First-principles data

Calculations on an O atom (bonded to 1 In and 2 Ga at 1.82 to 2.12 Å) in melt-quenched amorphous InGaZnO₄ (quench rate 270 K/ps) (melt-quench model no. 2, without defects) with r2SCAN (remark: such values missed their lab check; a learned potential made the glass) yield a quadrupole coupling C_Q of ¹⁷O of 4.59 MHz and a field-gradient asymmetry η of 0.88.